DFT results

- magnesium cyanamide (R-3m, #166), biaxially strained by -1.5% in the (11-20) plane: M06-SX calculated lowest direct band-gap energy E_dir 6.056 eV
- Zn3CuS4 (P-43m, #215): DFT-PBEsol volume per atom 19 Å3/atom
- Hf3VCo4 (P4/mmm, #123), biaxially strained by +2% in the (001) plane: DFT-HSE06 net magnetic moment μ 0.6 μB per atom
- molybdenum digermanide (P6_222, #180): DFT-r2SCAN bulk modulus B 176 GPa
- Li3Ge (Fm-3m, #225): DFT-PBEsol heat of formation -0.3 eV atom⁻¹
- C2P4O4Se3 (C2/c): optPBE-vdW (remark: doubtful) hole effective mass (harmonic mean over directions) 1.038 mₑ
- C18Br6 (Fdd2, #43), P = 3 GPa: r2SCAN+D3(BJ) softest optical mode frequency at q = 0 (negative if unstable) 22.01 cm^-1
- BaPtIrSi2 (I-4m2, #119): DFT-r2SCAN volume per atom 21 Å3/atom